| crystal | case | functional | remark | shortest bond from adsorbate Ni to surface Si [Å] | shortest bond from adsorbate Ni to surface Ni [Å] | shortest bond from adsorbate Cl to surface Ni [Å] | shortest bond from adsorbate Cl to surface Si [Å] | Ni-Cl bond length within the adsorbate [Å] |
|---|---|---|---|---|---|---|---|---|
| NiCl2 adsorbate on delta-Ni2Si(100) indexed with b < a < c, Ni termination, precovered with Cl at 5.7 nm⁻² | 1.05 nm² cell | rev-vdW-DF2 | an adsorbed state may be short-lived; it may split as it lands | 2.30 | 2.51 | 2.30 | 2.53 | 2.34 |